DFT results

Mn₃Sn (P6₃/mmc); GGA-PBE (remark: in its own antiferromagnetic order); magnetic moment 0.0 μB/atom
dilead trioxide (Pb₂O₃) (P2₁/c); r²SCAN+D4; cell length a 7.573 angstrom; b-axis length 5.658 angstrom; cell length c 7.845 angstrom; β 113.10 °